Simulation summary

KSnF3 (P-1, triclinic) by r2SCAN+rVV10 => formation energy -2.75 eV/atom
Y11AgNb3ReO28 (P1, triclinic) by hybrid DFT (HSE06) => formation energy -3.17 eV/atom
Cu13O12(O2) (P-1, triclinic) by r2SCAN+U+rVV10 => formation energy -0.74 eV/atom
WSi2N4 (R3m) by DFT (r2SCAN) => formation energy -1.08 eV/atom
EuAg7GaSn3Te4Se8 (P1, triclinic) by r2SCAN+rVV10 => formation energy -0.38 eV/atom
K3GaSiO5 (Pna2_1, orthorhombic) by DFT (r2SCAN) => formation energy -2.32 eV/atom
Ag6SiO4(SO4) (I41/amd) by DFT (r2SCAN) => formation energy -1.08 eV/atom
Ti4Nb4Re4Hg3 (I4/mmm, tetragonal) by DFT (r2SCAN) => formation energy -0.27 eV/atom
LaSi2 (P6/mmm, hexagonal) by r2SCAN+rVV10 => formation energy -0.69 eV/atom [observed: LaSi2 (I41/amd): formation enthalpy -183 kJ/mol (298 K)]
Lu2Hf4Ta2C7O (R-3m, rhombohedral), spin-unpolarized by DFT (r2SCAN) => formation energy -1.26 eV/atom
Ca2OSe (Pmmm, orthorhombic) by HSEsol => formation energy -2.62 eV/atom
TaIrPd4Pb2 (I4/mmm, tetragonal) by DFT (r2SCAN) => formation energy -0.31 eV/atom